With PBE0-D3(BJ)//ωB97X-D3(BJ) (ωB97X-V for some structures), we obtain for the reactant complex of the gas-phase ligand exchange WHBr4 + BH3 → WH2Br3 + BH2Br (doublet) (remark: not checked against measurements; strong spin-orbit coupling is left out) an enthalpy relative to the separated reactants at 298 K of -112.9 kJ/mol.
With r2SCAN-D4//ωB97X-D3(BJ), we obtain for the reactant complex for gas-phase oxidative addition of CH3CH2I to IrH(PF3)3 to give IrH(C2H5)I(PF3)3 (2S+1 = 1) (remark: not checked against measurements) an enthalpy relative to the separated reactants at 298 K of -75.1 kJ/mol.
Calculations on the initial complex formed by Ta(CH3)3Cl2 and Si2H6 en route to Ta(SiH3)(CH3)2Cl2 and SiH3CH3 via gas-phase silylation (2S+1 = 1) with r2SCAN-D4//ωB97X-D3(BJ) (remark: not checked against measurements) yield an enthalpy relative to the separated reactants at 298 K of -5.3 kJ/mol.
With ωB97M-V//ωB97X-D3(BJ), we obtain for the reactant complex of the gas-phase abstraction Al(CH3CH(CH3)O)(CH3)2 + H → Al(CH3CH(CH2)O)(CH3)2 + H2 (calculated as a doublet) (remark: not checked against measurements) an enthalpy relative to the separated reactants at 298 K of -28.6 kJ/mol.
Calculations on an intermediate in the insertion MoO2Br2(g) + SiHCl(g) → MoO2(SiHBrCl)Br(g) (S = 0, new bonds formed and old bonds not yet broken) with PW6B95-D3(BJ)//ωB97X-D3(BJ) (remark: not checked against measurements) yield an enthalpy relative to the separated reactants at 298 K of -150.8 kJ/mol.
With r2SCAN-D4//ωB97X-D3(BJ), we obtain for the gas-phase HfH2I2···AlH3 adduct formed prior to ligand exchange to HfH3I and AlH2I (2S+1 = 1) (remark: not checked against measurements) an enthalpy relative to the separated reactants at 298 K of -188.5 kJ/mol.
Calculations on the reactant complex of the gas-phase protolysis Ga(C2H5)3 + CH3C(O)OH → Ga(CH3C(O)O)(C2H5)2 + C2H6 (singlet) with ωB97M-V//ωB97X-D3(BJ) (remark: not checked against measurements) yield an enthalpy relative to the separated reactants at 298 K of -59.3 kJ/mol.
Calculations on the reactant complex of the gas-phase protolysis Ga(CH3)3 + CH3CH(CH3)OH → Ga(CH3CH(CH3)O)(CH3)2 + CH4 (singlet) with PBE0-D3(BJ)//ωB97X-D3(BJ) (remark: not checked against measurements) yield an enthalpy relative to the separated reactants at 298 K of -52.2 kJ/mol.